Computed values

vacancy on a fourfold site neighboring Sn in Y2O3 for Δμ(O) = −4 eV
functional: VASP (PBEsol, Makov-Payne)
thermodynamic trap depth for the first electron: 2.68 eV
optical trap depth of the first electron: 3.95 eV

threefold oxygen vacancy next to the dopant in Y-doped ZrO2 at Δμ(O) = −4.5 eV
functional: VASP (HSE06 single points, Freysoldt)
thermodynamic trap depth for the first electron: 1.53 eV
optical trap depth of the first electron: 2.55 eV
effective correlation energy U: 0.751 eV
binding energy: 0.644 eV

threefold vacancy beside Sn and Sr in HfO2 at Δμ(O) = −3.9 eV
functional: our DFT code (r2SCAN, Freysoldt)
thermodynamic trap depth for the first electron: 1.58 eV
lattice relaxation energy for the first electron: 1.57 eV
effective correlation energy U: -0.442 eV
binding energy: 2.80 eV